Relaxed structures from a DFT study of interstitial O near the interface of orthorhombic Hf0.5Zr0.5O2(100) on amorphous SiO2

They can include metastable forms and reference structures, such as a clean host or a free molecule. Learned potentials proposed many of the starting structures, and made any amorphous part.

A periodic cell (Hf25O175Si37Zr25, charge +1, net moment 1 μB), relaxed in r2SCAN:
262
Lattice="11.3069 0 0 0.0483 11.343 0 0 0 25.8547" pbc="T T T"
O 2.836 6.039 0.043
O 11.19 10.305 0.03
O 6.743 1.115 0.157
O 4.722 7.824 0.223
O 9.313 1.926 0.281
O 0.342 6.805 0.28
O 7.169 8.861 0.284
O 2.457 10.906 0.348
O 4.867 4.213 0.425
Zr 9.101 4.169 0.949
Zr 2.436 1.895 0.976
Hf 1.06 4.994 0.955
Zr 4.615 5.974 1.248
Zr 11.323 8.63 1.178
Zr 6.872 10.771 1.294
Hf 10.485 0.651 1.431
Hf 5.904 2.85 1.359
Hf 8.227 7.451 1.391
Hf 3.648 9.57 1.366
O 8.823 10.768 1.719
O 4.27 1.623 1.802
O 10.914 3.727 1.833
O 6.557 6.276 1.833
O 1.954 8.473 1.752
O 7.696 3.371 2.429
O 2.026 3.459 2.449
O 0.964 1.121 2.471
O 9.931 7.969 2.546
O 5.38 10.16 2.492
O 3.206 5.635 2.604
O 8.876 5.669 2.575
O 6.517 1.087 2.742
O 4.19 7.983 2.74
O 11.064 10.27 2.676
O 0.705 6.191 2.905
O 5.303 4.041 3.033
O 7.514 8.706 2.988
O 3.05 10.758 3.027
O 9.804 1.651 3.105
Zr 0.27 2.896 3.636
Zr 2.429 7.357 3.633
Zr 4.685 0.606 3.698
Zr 7.06 5.157 3.654
Zr 9.294 9.733 3.728
Hf 7.982 1.867 4.028
Hf 3.443 4.128 4.008
Hf 10.306 6.348 4.013
Hf 5.701 8.622 4.029
Hf 1.256 10.939 4.005
O 3.498 2.037 4.454
O 10.34 4.284 4.504
O 5.846 6.567 4.486
O 1.266 8.835 4.456
O 8.103 11.142 4.519
O 0.514 1.327 5.04
O 7.31 3.604 5.066
O 2.775 5.855 5.095
O 9.59 8.133 5.056
O 5.078 10.385 5.063
O 1.692 3.599 5.231
O 8.49 5.87 5.223
O 6.178 1.342 5.317
O 3.972 8.117 5.303
O 10.75 10.422 5.267
O 4.686 4.285 5.72
O 0.215 6.563 5.695
O 6.99 8.854 5.703
O 2.492 11.118 5.709
O 9.179 2.051 5.762
Zr 2.32 1.846 6.308
Zr 9.116 4.124 6.317
Zr 4.59 6.378 6.314
Zr 0.093 8.663 6.282
Zr 6.872 10.938 6.316
Hf 10.376 0.668 6.632
Hf 8.144 7.453 6.614
Hf 3.667 9.716 6.637
Hf 5.865 2.926 6.68
Hf 1.373 5.168 6.664
O 6.449 6.26 7.116
O 1.938 8.59 7.125
O 4.158 1.76 7.183
O 10.966 4.005 7.16
O 8.7 10.855 7.173
O 0.842 1.156 7.601
O 9.919 7.978 7.645
O 7.638 3.465 7.729
O 3.151 5.69 7.693
O 5.431 10.26 7.676
O 11.048 10.246 7.832
O 2.012 3.42 7.94
O 8.796 5.72 7.854
O 4.288 8.013 7.888
O 6.551 1.189 7.975
O 0.761 6.285 8.345
O 7.534 8.579 8.344
O 9.779 1.777 8.426
O 5.245 3.982 8.425
O 3.08 10.846 8.384
Zr 6.958 5.248 8.941
Zr 2.518 7.457 8.904
Zr 9.234 9.761 8.908
Zr 4.771 0.666 8.982
Zr 0.195 2.915 8.968
Hf 10.226 6.447 9.203
Hf 1.231 10.842 9.156
Hf 5.717 8.726 9.312
Hf 7.951 1.954 9.371
Hf 3.434 4.061 9.376
O 1.205 8.783 9.648
O 5.7 6.629 9.692
O 10.308 4.377 9.825
O 3.543 1.991 9.998
O 8.294 11.298 9.976
O 0.651 1.237 10.104
O 2.737 5.849 10.272
O 9.617 8.181 10.25
O 5.168 10.487 10.264
O 7.311 3.724 10.423
O 8.421 6.004 10.421
O 10.724 10.408 10.379
O 6.201 1.475 10.645
O 1.608 3.571 10.632
O 3.903 8.23 10.561
O 11.318 6.565 11.032
O 7.036 8.968 10.958
O 4.674 4.315 11.066
O 2.244 10.836 11.128
O 9.174 2.223 11.159
Zr 2.187 1.559 11.524
Zr 9.047 4.303 11.52
Zr 4.463 6.427 11.476
Zr 0.15 8.691 11.469
Hf 10 0.425 11.694
Zr 6.752 10.972 11.704
Hf 1.244 5.29 11.878
Hf 8.253 7.582 11.867
Hf 5.907 3.048 12.136
O 6.399 6.412 12.167
O 1.846 8.221 12.291
Hf 3.354 9.524 12.335
O 10.877 4.007 12.523
O 0.281 1.49 12.604
O 8.477 11.123 12.617
O 3.026 5.806 12.865
O 9.914 8.195 12.909
O 3.471 0.938 12.961
O 8.783 5.823 13.025
O 10.994 10.342 12.975
O 5.191 10.364 13.093
O 6.075 1.262 13.168
O 7.448 3.825 13.245
O 4.62 7.764 13.203
O 1.908 3.275 13.259
Si 0.293 2.879 13.409
O 4.53 3.398 13.586
Si 6.114 7.27 13.59
O 7.304 8.315 13.554
Si 4.79 0.466 13.796
O 0.813 5.85 13.803
Si 10.365 9.284 14.053
Si 7.802 5.168 14.171
O 2.715 9.846 14.202
Si 3.161 3.484 14.398
Si 2.294 6.105 14.359
O 6.479 6.044 14.628
O 0.332 8.707 14.849
O 11.067 2.658 14.865
O 2.892 4.853 15.203
O 2.563 7.421 15.228
Si 1.902 8.907 15.221
O 9.232 9.601 15.161
O 4.69 0.555 15.421
O 2.828 2.297 15.451
O 8.662 4.969 15.518
O 0.465 0.245 15.991
Si 11.139 1.712 16.173
Si 4.029 1.721 16.365
O 5.061 2.971 16.518
O 9.47 7.343 16.515
O 9.59 1.467 16.556
Si 9.232 8.952 16.663
O 1.827 9.504 16.747
Si 9.387 5.746 16.757
O 10.799 4.994 17.03
Si 0.592 10.459 17.183
O 0.596 2.608 17.278
O 7.512 2.83 17.298
O 10.495 9.654 17.416
O 7.82 9.227 17.462
Si 6.055 3.322 17.736
Si 8.783 2.025 17.827
O 3.552 1.35 17.876
Si 11.105 3.775 18.068
O 6.079 4.883 18.112
O 8.627 5.48 18.149
O 0.857 11.299 18.547
O 9.772 3.023 18.648
O 8.3 0.759 18.701
Si 7.063 8.791 18.849
Si 7.243 5.67 18.922
O 6.897 7.214 18.857
O 5.574 2.504 19.046
Si 4.161 1.772 19.34
O 0.699 4.299 19.273
O 5.561 9.284 19.256
O 1.314 6.891 19.642
O 8.113 9.186 20.086
Si 0.415 10.93 20.056
Si 8.623 0.308 20.208
O 4.467 0.429 20.152
O 0.594 9.347 20.166
Si 1.12 5.425 20.311
O 3.304 2.699 20.378
O 7.418 5.154 20.442
O 3.128 8.72 20.36
O 10.197 11.267 20.368
Si 1.612 8.191 20.568
Si 4.719 8.897 20.609
O 7.665 10.441 20.703
O 2.53 5.08 20.996
O 1.235 0.413 21.127
O 8.257 1.522 21.181
O 5.04 4.476 21.176
O 5.269 7.538 21.304
Si 3.556 3.935 21.428
O 0.025 5.546 21.513
Si 4.701 0.2 21.737
Si 6.524 4.755 21.726
O 4.966 9.959 21.807
O 1.196 7.811 22.108
O 5.912 1.077 22.329
Si 7.307 1.875 22.411
O 7.104 3.457 22.46
O 3.391 0.583 22.563
Si 1.792 0.696 22.601
Si 0.399 6.524 22.747
O 6.47 5.911 22.862
Si 5.436 7.146 22.861
O 3.431 3.677 23.039
O 1.416 2.164 23.184
O 4.005 6.725 23.501
O 1.536 5.88 23.712
O 10.406 6.786 23.661
O 1.282 10.945 23.679
O 8.096 1.482 23.775
O 6.031 8.336 23.796
Si 2.538 2.889 24.149
Si 2.701 6.73 24.444
O 2.252 8.287 24.842
O 3.348 1.798 25.016
Si 7.934 1.959 25.283
Si 10.181 6.484 25.255
Si 5.763 8.787 25.304
Si 1.145 11.131 25.263
O 1.881 3.619 25.508
O 10.668 4.828 25.525
O 7.43 3.457 25.655
O 5.166 10.236 25.743
O 0.618 1.258 25.795
O 8.634 5.949 25.81
O 9.687 8.037 25.849

A periodic cell (Hf25O175Si37Zr25), relaxed in r2SCAN:
262
Lattice="11.3069 0 0 0.0483 11.343 0 0 0 25.8547" pbc="T T T"
O 11.197 10.3 0.023
O 6.731 1.09 0.154
O 2.876 6.048 0.15
O 4.927 7.691 0.22
O 9.308 1.897 0.272
O 0.336 6.8 0.315
O 7.255 8.868 0.269
O 4.872 4.141 0.411
O 2.454 10.964 0.389
Zr 9.114 4.144 0.939
Hf 1.089 4.995 0.933
Zr 2.428 1.876 0.955
Hf 3.551 9.342 1.092
Zr 11.303 8.632 1.176
Zr 4.642 5.877 1.287
Zr 6.839 10.726 1.282
Hf 10.471 0.634 1.431
Hf 5.91 2.801 1.361
Hf 8.235 7.421 1.397
O 8.806 10.758 1.736
O 4.257 1.609 1.783
O 10.922 3.701 1.814
O 6.595 6.219 1.851
O 1.859 8.464 1.897
O 7.696 3.337 2.427
O 2.032 3.435 2.437
O 5.332 10.1 2.417
O 0.944 1.108 2.46
O 8.9 5.628 2.575
O 9.925 7.944 2.551
O 6.49 1.042 2.744
O 3.221 5.602 2.665
O 4.165 7.934 2.662
O 11.045 10.255 2.68
O 0.709 6.132 2.934
O 5.298 4.033 3.015
O 7.497 8.683 2.975
O 3.019 10.728 3.022
O 9.791 1.637 3.105
Zr 4.607 0.524 3.627
Zr 0.268 2.87 3.615
Zr 7.066 5.13 3.648
Zr 2.427 7.34 3.625
Zr 9.28 9.71 3.721
Hf 7.957 1.831 4.02
Hf 3.436 4.093 4.02
Hf 10.313 6.314 4.01
Hf 5.659 8.601 3.966
Hf 1.262 10.898 3.982
O 3.493 1.998 4.452
O 10.331 4.251 4.508
O 5.825 6.539 4.468
O 1.248 8.808 4.503
O 8.096 11.113 4.52
O 0.512 1.296 5.031
O 5.07 10.348 5.035
O 7.301 3.57 5.064
O 2.759 5.823 5.129
O 9.579 8.103 5.055
O 1.682 3.568 5.231
O 8.476 5.842 5.218
O 6.184 1.307 5.333
O 3.948 8.092 5.265
O 10.721 10.396 5.271
O 4.687 4.258 5.722
O 0.191 6.528 5.717
O 6.968 8.819 5.677
O 2.482 11.091 5.715
O 9.171 2.024 5.76
Zr 2.312 1.813 6.29
Zr 9.112 4.094 6.302
Zr 4.581 6.355 6.29
Zr 0.081 8.64 6.274
Zr 6.859 10.9 6.292
Hf 10.37 0.642 6.614
Hf 8.13 7.433 6.593
Hf 3.656 9.687 6.616
Hf 5.864 2.887 6.668
Hf 1.371 5.142 6.663
O 6.438 6.234 7.11
O 1.934 8.562 7.133
O 4.146 1.738 7.183
O 10.958 3.975 7.162
O 8.687 10.836 7.172
O 0.831 1.133 7.6
O 9.898 7.958 7.647
O 7.632 3.438 7.728
O 3.154 5.662 7.706
O 5.411 10.239 7.66
O 8.787 5.695 7.846
O 11.041 10.222 7.831
O 2.004 3.396 7.94
O 4.285 7.986 7.87
O 6.539 1.164 7.986
O 7.519 8.566 8.332
O 9.77 1.752 8.431
O 5.243 3.953 8.431
O 0.758 6.264 8.351
O 3.069 10.819 8.38
Zr 6.948 5.224 8.924
Zr 2.512 7.438 8.892
Zr 9.223 9.745 8.893
Zr 4.755 0.645 8.968
Zr 0.183 2.892 8.958
Hf 1.221 10.825 9.149
Hf 10.214 6.43 9.188
Hf 5.708 8.708 9.295
Hf 7.939 1.935 9.363
Hf 3.428 4.046 9.36
O 5.694 6.61 9.689
O 1.202 8.766 9.651
O 10.3 4.358 9.819
O 3.532 1.972 9.993
O 8.285 11.28 9.978
O 0.64 1.216 10.111
O 9.608 8.164 10.245
O 2.732 5.831 10.274
O 5.167 10.467 10.252
O 7.304 3.707 10.425
O 8.413 5.987 10.412
O 10.714 10.39 10.375
O 1.599 3.555 10.629
O 3.895 8.211 10.558
O 6.192 1.46 10.651
O 11.307 6.548 11.027
O 7.026 8.948 10.951
O 4.665 4.294 11.069
O 2.246 10.823 11.129
O 9.167 2.208 11.16
Zr 2.181 1.551 11.515
Zr 9.046 4.287 11.508
Zr 4.462 6.406 11.468
Zr 0.138 8.674 11.457
Hf 9.996 0.413 11.688
Zr 6.748 10.958 11.691
Hf 1.241 5.279 11.866
Hf 8.246 7.565 11.852
Hf 5.91 3.036 12.133
O 6.397 6.386 12.166
O 1.831 8.205 12.294
Hf 3.345 9.5 12.319
O 10.876 3.998 12.516
O 0.272 1.481 12.619
O 8.471 11.109 12.612
O 3.019 5.802 12.862
O 9.903 8.182 12.903
O 3.467 0.954 12.959
O 8.785 5.811 13.017
O 10.986 10.33 12.97
O 5.172 10.356 13.077
O 6.074 1.249 13.171
O 4.62 7.742 13.203
O 1.913 3.272 13.251
O 7.454 3.809 13.253
Si 0.297 2.879 13.407
O 7.299 8.299 13.545
O 4.54 3.401 13.596
Si 6.115 7.249 13.585
Si 4.78 0.458 13.784
O 0.805 5.842 13.797
Si 10.351 9.273 14.043
Si 7.816 5.156 14.168
O 2.706 9.838 14.191
Si 3.164 3.484 14.391
Si 2.284 6.104 14.353
O 6.492 6.031 14.631
O 11.096 2.702 14.879
O 0.316 8.706 14.851
O 2.888 4.853 15.198
O 2.543 7.42 15.229
Si 1.887 8.91 15.214
O 9.213 9.583 15.151
O 4.678 0.539 15.411
O 2.829 2.3 15.451
O 8.688 4.974 15.515
O 0.479 0.282 15.97
Si 11.163 1.752 16.181
Si 4.025 1.705 16.357
O 5.067 2.946 16.524
O 9.475 7.345 16.544
O 9.613 1.494 16.555
Si 9.226 8.956 16.662
O 1.811 9.527 16.736
Si 9.392 5.745 16.769
O 10.806 5.008 17.076
Si 0.582 10.495 17.163
O 0.608 2.642 17.303
O 7.518 2.806 17.311
O 10.483 9.692 17.392
O 7.813 9.223 17.465
Si 6.056 3.283 17.749
Si 8.8 2.016 17.837
O 3.545 1.32 17.864
Si 11.105 3.787 18.116
O 6.068 4.839 18.146
O 8.611 5.453 18.143
O 0.77 0.034 18.51
O 8.341 0.731 18.695
O 9.772 3.017 18.671
O 6.886 7.187 18.826
Si 7.059 8.763 18.849
Si 7.235 5.645 18.93
O 5.578 2.437 19.041
Si 4.154 1.726 19.334
O 5.563 9.249 19.273
O 0.653 4.296 19.36
O 1.295 6.869 19.662
O 0.648 9.356 19.986
Si 0.43 10.935 20.017
O 4.448 0.381 20.144
O 8.12 9.139 20.083
Si 8.644 0.269 20.205
O 3.298 2.664 20.362
Si 1.16 5.419 20.372
O 3.139 8.684 20.361
O 10.211 11.213 20.385
O 7.433 5.16 20.456
Si 1.601 8.205 20.531
Si 4.725 8.853 20.631
O 7.677 10.403 20.685
O 2.629 5.089 20.922
O 1.255 0.371 21.115
O 8.276 1.477 21.18
O 5.09 4.369 21.155
O 5.268 7.494 21.327
Si 3.583 3.903 21.405
Si 4.702 0.168 21.731
Si 6.545 4.717 21.735
O 0.184 5.533 21.665
O 4.978 9.93 21.816
O 1.097 7.948 22.057
O 5.915 1.067 22.291
Si 7.322 1.839 22.406
O 7.166 3.427 22.452
O 3.398 0.564 22.555
Si 1.798 0.676 22.596
Si 0.457 6.649 22.816
O 6.44 5.848 22.879
Si 5.45 7.122 22.897
O 3.409 3.686 23.011
O 1.418 2.154 23.148
O 4.046 6.811 23.618
O 10.405 6.811 23.671
O 1.283 10.943 23.678
O 8.086 1.43 23.776
O 6.176 8.297 23.759
O 1.605 6.247 23.865
Si 2.53 2.889 24.126
Si 2.803 7.009 24.671
O 3.337 1.794 24.986
O 2.613 8.527 25.193
Si 7.926 1.927 25.282
Si 10.188 6.473 25.26
Si 5.872 8.726 25.267
Si 1.156 11.129 25.265
O 1.871 3.628 25.466
O 10.682 4.822 25.509
O 7.437 3.429 25.646
O 5.201 10.149 25.656
O 0.603 1.257 25.779
O 8.641 5.926 25.81
O 9.683 8.019 25.852

A periodic cell (Hf25O175Si37Zr25), relaxed in r2SCAN:
262
Lattice="11.3069 0 0 0.0483 11.343 0 0 0 25.8547" pbc="T T T"
O 11.225 10.288 0.008
O 6.749 1.077 0.181
O 2.881 6.034 0.194
O 4.945 7.674 0.238
O 9.328 1.905 0.315
O 0.343 6.785 0.33
O 7.271 8.853 0.262
O 4.881 4.125 0.419
O 2.474 10.954 0.39
Zr 2.447 1.863 0.947
Hf 1.099 4.978 0.946
Zr 9.128 4.135 0.954
Hf 3.565 9.332 1.104
Zr 11.317 8.625 1.173
Zr 4.66 5.857 1.307
Zr 6.856 10.703 1.293
Hf 10.497 0.62 1.435
Hf 5.922 2.788 1.373
Hf 8.25 7.411 1.4
O 8.827 10.745 1.734
O 4.27 1.594 1.782
O 10.933 3.692 1.827
O 6.614 6.205 1.859
O 1.87 8.452 1.902
O 7.711 3.324 2.438
O 2.047 3.425 2.437
O 5.343 10.087 2.424
O 0.966 1.097 2.46
O 8.915 5.618 2.581
O 9.94 7.933 2.552
O 3.245 5.592 2.69
O 4.175 7.924 2.669
O 11.064 10.242 2.678
O 6.501 1.028 2.755
O 0.726 6.114 2.941
O 5.312 4.021 3.02
O 7.507 8.681 2.968
O 3.032 10.711 3.025
O 9.811 1.617 3.114
Zr 4.62 0.511 3.632
Zr 0.282 2.857 3.621
Zr 2.439 7.328 3.632
Zr 7.081 5.117 3.657
Zr 9.295 9.701 3.721
Hf 7.972 1.816 4.024
Hf 3.447 4.079 4.031
Hf 10.328 6.302 4.014
Hf 5.67 8.588 3.971
Hf 1.277 10.885 3.985
O 3.503 1.983 4.456
O 10.344 4.238 4.513
O 5.837 6.528 4.47
O 1.257 8.796 4.506
O 8.107 11.098 4.522
O 0.524 1.282 5.035
O 5.078 10.335 5.039
O 7.311 3.556 5.069
O 2.765 5.811 5.141
O 9.588 8.092 5.055
O 1.693 3.554 5.237
O 8.488 5.829 5.219
O 6.194 1.293 5.337
O 3.957 8.078 5.266
O 10.731 10.384 5.27
O 4.698 4.245 5.726
O 0.198 6.516 5.723
O 6.977 8.806 5.678
O 2.49 11.077 5.718
O 9.181 2.011 5.764
Zr 2.319 1.798 6.296
Zr 9.121 4.081 6.306
Zr 4.587 6.343 6.295
Zr 0.088 8.628 6.277
Zr 6.867 10.886 6.295
Hf 10.379 0.628 6.617
Hf 8.138 7.419 6.593
Hf 3.663 9.673 6.619
Hf 5.873 2.872 6.672
Hf 1.379 5.128 6.668
O 6.448 6.22 7.108
O 1.941 8.546 7.133
O 4.152 1.725 7.187
O 10.966 3.96 7.165
O 8.694 10.825 7.173
O 0.838 1.12 7.609
O 9.905 7.946 7.649
O 7.639 3.424 7.73
O 3.161 5.647 7.711
O 5.417 10.225 7.663
O 8.796 5.681 7.845
O 11.046 10.21 7.83
O 2.008 3.383 7.947
O 4.291 7.972 7.866
O 6.542 1.15 7.989
O 7.526 8.553 8.328
O 9.775 1.741 8.431
O 5.248 3.938 8.431
O 0.763 6.249 8.355
O 3.072 10.805 8.38
Zr 6.953 5.212 8.924
Zr 2.515 7.424 8.892
Zr 9.228 9.732 8.894
Zr 4.755 0.633 8.973
Zr 0.186 2.88 8.962
Hf 10.219 6.418 9.189
Hf 1.224 10.816 9.153
Hf 5.713 8.695 9.29
Hf 7.943 1.923 9.363
Hf 3.434 4.032 9.363
O 1.202 8.754 9.648
O 5.697 6.598 9.681
O 10.307 4.347 9.821
O 3.529 1.957 9.997
O 8.287 11.268 9.975
O 0.628 1.205 10.123
O 9.613 8.152 10.246
O 2.732 5.814 10.275
O 5.158 10.45 10.256
O 7.308 3.695 10.425
O 8.416 5.977 10.405
O 10.716 10.377 10.374
O 3.897 8.192 10.541
O 1.603 3.54 10.642
O 6.194 1.446 10.652
O 7.034 8.942 10.941
O 11.302 6.534 11.035
O 4.678 4.285 11.062
O 2.243 10.817 11.117
O 9.17 2.198 11.159
Zr 2.172 1.547 11.525
Zr 9.049 4.277 11.503
Zr 4.464 6.388 11.463
Zr 0.14 8.661 11.461
Hf 10.005 0.406 11.686
Zr 6.759 10.946 11.685
Hf 8.25 7.559 11.847
Hf 1.239 5.266 11.874
Hf 5.91 3.021 12.138
O 6.403 6.39 12.15
O 1.842 8.185 12.271
Hf 3.358 9.488 12.273
O 10.871 3.988 12.524
O 0.262 1.473 12.64
O 8.479 11.102 12.611
O 3.468 0.935 12.948
O 3.025 5.779 12.861
O 9.895 8.187 12.911
O 8.787 5.805 13
O 10.995 10.324 12.966
O 5.178 10.333 13.051
O 6.071 1.232 13.174
O 4.619 7.731 13.185
O 1.892 3.253 13.281
O 7.455 3.803 13.256
Si 0.274 2.868 13.433
O 7.299 8.298 13.54
O 4.515 3.384 13.566
Si 6.115 7.247 13.572
Si 4.777 0.425 13.768
O 0.814 5.83 13.804
Si 10.352 9.28 14.047
O 2.71 9.832 14.135
Si 7.819 5.16 14.157
Si 3.159 3.463 14.399
Si 2.296 6.088 14.351
O 6.487 6.023 14.607
O 0.325 8.7 14.835
O 11.03 2.706 14.896
O 2.894 4.837 15.204
O 2.558 7.418 15.207
Si 1.903 8.907 15.165
O 9.241 9.625 15.176
O 4.663 0.47 15.393
O 2.84 2.276 15.463
O 8.704 5.017 15.498
O 0.391 0.338 16.013
Si 11.068 1.802 16.235
Si 4.079 1.684 16.317
O 5.167 2.893 16.308
O 9.498 7.388 16.516
O 9.521 1.604 16.661
Si 9.274 8.988 16.686
O 1.858 9.572 16.662
Si 9.319 5.809 16.78
Si 0.639 10.514 17.149
O 10.715 5.087 17.177
O 0.532 2.695 17.341
O 7.521 3.178 17.287
O 5.739 5.203 17.405
O 10.552 9.695 17.41
Si 5.987 3.57 17.512
O 7.894 9.233 17.549
O 3.691 1.39 17.868
Si 8.685 2.256 17.879
O 8.39 5.619 18.081
Si 11.075 3.858 18.175
O 1.018 11.309 18.511
O 8.006 1.076 18.728
O 5.84 5.835 18.721
O 9.717 3.16 18.755
O 5.486 2.955 18.911
Si 7.224 9.018 19.037
O 5.591 8.993 19.212
Si 4.287 1.937 19.3
Si 7.409 6.059 19.252
O 0.709 4.344 19.367
O 7.721 7.594 19.615
O 1.292 6.928 19.696
O 10.082 0 19.916
Si 8.51 0.222 19.999
O 7.777 10.166 20.023
Si 0.374 10.982 19.958
O 4.862 0.665 20.097
O 0.566 9.402 20.131
O 3.325 2.707 20.371
Si 1.221 5.461 20.384
O 3.125 8.735 20.375
O 7.57 5.17 20.584
Si 1.584 8.258 20.581
Si 4.733 8.789 20.597
O 2.707 5.15 20.91
O 1.002 0.469 21.149
O 5.161 4.333 21.247
O 8.213 1.073 21.313
Si 3.624 3.94 21.425
O 5.221 7.453 21.38
O 5.083 9.982 21.638
Si 4.772 0.221 21.66
O 0.247 5.528 21.682
Si 6.629 4.658 21.799
O 1.143 7.943 22.116
O 3.335 0.509 22.291
O 7.281 3.315 22.389
Si 1.759 0.691 22.545
O 5.87 1.045 22.511
Si 7.339 1.714 22.473
Si 0.492 6.634 22.846
O 6.477 5.799 22.939
Si 5.459 7.059 22.937
O 3.4 3.711 23.021
O 1.434 2.161 23.142
O 4.073 6.733 23.676
O 10.426 6.79 23.679
O 1.338 10.948 23.668
O 8.147 1.389 23.837
O 6.159 8.28 23.759
O 1.623 6.217 23.904
Si 2.54 2.883 24.125
Si 2.822 6.979 24.705
O 3.342 1.761 24.953
O 2.638 8.506 25.201
Si 7.951 1.913 25.322
Si 10.203 6.458 25.269
Si 5.88 8.709 25.275
Si 1.184 11.123 25.253
O 1.896 3.61 25.479
O 10.696 4.805 25.518
O 7.449 3.417 25.657
O 5.214 10.134 25.666
O 0.619 1.245 25.775
O 8.655 5.915 25.815
O 9.697 8.008 25.851
